With r2SCAN on r2SCAN+rVV10 geometries, we obtain for a surface Mo atom (bonded to O and 10 Mo, and to N of the adsorbate; 1.1 Å below the adsorbate-free surface's top heavy atom) beside intact adsorbed imidazole on Mo(110) surface with a 1/2 ML (2×1) oxygen overlayer in threefold sites (coverage 0.89 per nm²) (remark: at best metastable, as a reacted form is lower) a Bader charge of Mo (ground state) of 0.47 e and a Bader charge of Mo (with the core hole, counting its charge) of 0.03 e.